Computed values

α-cristobalite SiO₂(101) with a single-silanol density of 4.9 nm⁻², band of the Sn-O stretch of OH bonded to Sn (the lower in wavenumber of 2 such; one mode per cell) at the reacting site before the step Sn-O-H* + HfCl4 → Sn-O-HfCl3* + HCl (earlier: SnCl4 binds at O-H and loses Cl as HCl, then H2O replaces the grafted group's Cl with OH, releasing HCl (three times)), 1.6 nm² cell | r²SCAN+rVV10 (remark: not checked against measurements) | infrared intensity (per cell, field normal to the surface) 0.5 km/mol
Si(001)-(2×1) slab with the remaining surface sites passivated by hydrogen, band of the symmetric B-H stretch of BH2 bonded to two Si (one mode per cell) at the reacting site after the step B2H6(g) → BH3* + BH3(g) (at the two atoms of one dimer (bare Si and bare Si)), 2.4 nm² cell | r²SCAN+rVV10 (remark: not checked against measurements; the product may have lower forms) | infrared intensity (per cell, field normal to the surface) 22 km/mol
β-Si3N4(0001) with 6.0 NH2 and 6.0 NH per nm², band of the symmetric N-H stretch of NH2 bonded to Si (one mode per cell) at the reacting site after the step N-H* + Hf(NMe2)4 → N-Hf(NMe2)3* + HNMe2, 1.5 nm² cell | GGA-PBEsol (remark: not checked against measurements; the product may have lower forms) | infrared intensity (per cell, field normal to the surface) 1.3 km/mol